Calculated properties

DFT (PBEsol) predicts that the (110) surface plane of RuCoGa2 in Fm-3m (d_slab = 10.3 Å) has a work function of 4.87 eV.